Computed values

According to DFT (r2SCAN), Fe3Pt in #223 (parallel spins) has a density of electronic states g(E) within roughly 0.2 eV on either side of the Fermi level of 0.546 states/eV per atom, a spin polarization near the Fermi level of -52.59 % and a highest spin magnetic moment among all atomic sites of 3.049 μB. In the lab, Fe3Pt (Cu3Au type, Pm-3m) shows an ordered moment of 2.7 μB (for Fe, 4.2 K, atomically ordered).
According to DFT (r2SCAN), Sr3Cd2P4 in #12 has a bulk modulus of 54 GPa.
At the DFT (r2SCAN) level, SrCaMgAl7 in #115 (at 2 GPa) shows a cell volume per atom of 21.4 Å3/atom.
According to MACE-MPA-0 (machine-learned potential), Ni5Ag3 in #25 (remark: without LO-TO splitting) has an ω_max(Γ) of 233 cm⁻¹.
According to mBJ, Pb3ZnTe4 in #215 has an orientationally averaged effective hole mass (harmonic average) of 0.500 m_e and a median of the energy distribution of optical transitions of 3.912 eV.
According to SevenNet-l3i5+D3(BJ) (machine-learned potential), anticotunnite Li2O (biaxially strained by +3% in the (100) plane) has an elastic strain energy of 6.891 meV per atom and a direction-averaged in-plane stress σip (positive for tension) of 4.642 GPa.
According to DFT (r2SCAN), Cd3Zn2Te5 in #8 (biaxially strained by -0.8% in the (100) plane) has an elastic strain energy of 1.094 meV per atom and a direction-averaged in-plane stress σip (positive for tension) of -0.588 GPa.
At the B1WC level, Y2GaAlN4 in C2/m (+1% uniaxial strain along [010]) shows a computed Eg of 2.14 eV.
According to DFT (LDA), PdRuSi2 in #99 has a density of electronic states g(E) within roughly 0.2 eV on either side of the Fermi level of 0.550 states/eV per atom and an average vF of 2.572 10⁵ m/s.
According to PET-OMAD-S (machine-learned potential), In5GaAs2Sb4 in #6 (uniaxially strained by +1% along [010], zero transverse strain) has an elastic strain energy of 0.628 meV per atom and a stress along the uniaxial loading direction (positive for tension) of 0.762 GPa.
At the r2SCAN-L level, RhSn4 in #152 (biaxially strained by +2% in the (11-20) plane) shows a density of electronic states g(E) within roughly 0.4 eV on either side of the Fermi level of 0.330 states/eV per atom.
At the PET-MAD-S 1.6 (machine-learned potential) level, Ni3AgCuGa3 in Pmm2 (at 8 GPa) shows a cell volume per atom of 12.3 Å3/atom.
At the r2SCAN+D3(BJ) level, GaBr2I in #12 shows a unit cell dimension a of 12.70 Å, a b-axis length of 7.590 Å, a cell length c of 7.580 Å, a mass density of 3.939 g/cm³, an average distance from each atom to its closest neighbor of 2.373 Å and a β angle of the conventional unit cell of 124.7 deg.
According to optB88-vdW, Fe3As in #221 has a C12 of 111.2 GPa, a C44 of 67.60 GPa, a highest spin magnetic moment among all atomic sites of 2.465 μB, a Poisson's ratio (Voigt–Reuss–Hill average) of 0.349, a longitudinal wave velocity of the polycrystalline aggregate of 4.741 km/s and an aggregate shear-wave velocity VS of 2.283 km/s.
At the DFT (r2SCAN) level, VCoSi in #189 (fixed MnCoSi cell) shows a magnetic moment per atom of 0.36 μB/atom.
At the PET-OMat-S (machine-learned potential) level, Al5P4Sb in #160 shows a cell volume per atom of 22.5 Å3/atom.
At the hybrid DFT (HSE06) level, Cd6Zn in #148 shows a lowest zone-centre optic mode frequency (negative when imaginary) of 32.02 cm⁻¹.
At the hybrid DFT (HSE06) level, CdAl4As2P2S in #6 shows a computed Eg of 2.15 eV.
At the DFT (PBEsol) level, SnSi3O8 in #5 (+4.5% (001) biaxial strain, out-of-plane dimension fixed) (remark: doubtful: the cells may differ in a second way, such as a distortion that only some of them made, so their differences needn't come from the stated change) shows an orientationally averaged effective hole mass (harmonic average) of 3.631 m_e and an elastic strain energy of 2.344 meV per atom.
According to DFT (r2SCAN), BaSrMg2Si2 in #99 (uniaxially strained by -1.2% along [100]) has a cell length c of 7.764 Å, a mass density of 3.384 g/cm³, an average distance from each atom to its closest neighbor of 2.983 Å, a d_min(Si–first shell) of 2.775 Å, a maximum distance from Si to its first-shell neighbors of 2.821 Å and a mean strain normal to the load axis of 0.273 %.
According to PET-OMat-S (machine-learned potential), HgZn3S4 in #160 has a bulk modulus of 62 GPa.
According to DFT (r2SCAN), NiAu8 in #139 (uniaxially strained by +1% along [100]) has a cell length c of 3.989 Å, a mass density of 17.90 g/cm³, an average distance from each atom to its closest neighbor of 2.818 Å, a d_min(Au–first shell) of 2.795 Å, a maximum distance from Au to its first-shell neighbors of 3.014 Å and a mean strain normal to the load axis of -0.428 %.
At the PET-OMAD-S (machine-learned potential) level, Ga5BP4Sb2 in #156 shows a C44 of 33.29 GPa, a Poisson's ratio (Voigt–Reuss–Hill average) of 0.300, a calculated Vickers hardness (empirical relation) of 4.942 GPa, a longitudinal wave velocity of the polycrystalline aggregate of 4.894 km/s, an aggregate shear-wave velocity VS of 2.616 km/s and an elastic-constant Debye temperature TD of 315.2 K.
According to WC, a two-dimensional crystal of CdSn5O6 (remark: doubtful) has an ionization potential (IP) of 4.67 eV.
At the EAM (force field) level, Au2Cu3 in #139 shows a cell volume per atom of 13.9 Å3/atom.
At the AM05 level, Cu6GaSb in #25 shows a lowest zone-centre optic mode frequency (negative when imaginary) of 91.10 cm⁻¹.
At the DFT (r2SCAN) level, Rh3Ga in #225 (remark: doubtful: the cell is unstable against strain in DFT) shows a C11 of 207.2 GPa, a C12 of 224.4 GPa and a C44 of 101.2 GPa.
At the DFT (PBEsol) level, Ba6InAu in #139 shows a lowest zone-centre optic mode frequency (negative when imaginary) of 28.94 cm⁻¹.
According to WC, Mg5HgS4Se2 in #156 has an effective mass of electrons of 0.20 m_e.
According to rSCAN, NaPtTl2F6 in #139 has a density of electronic states g(E) within roughly 0.2 eV on either side of the Fermi level of 0.510 states/eV per atom.
At the hybrid DFT (HSE06) level, HfTiCr4 in #51 (uniaxially strained by -3% along [100]) shows a density of electronic states g(E) within roughly 0.4 eV on either side of the Fermi level of 0.438 states/eV per atom, an elastic strain energy of 8.331 meV per atom and a stress along the uniaxial loading direction (positive for tension) of -6.237 GPa.
According to GFN1-xTB (tight binding), Cu4I3Cl in #215 (biaxially strained by -0.5% in the (001) plane) has a cell volume per atom of 27.3 Å3/atom.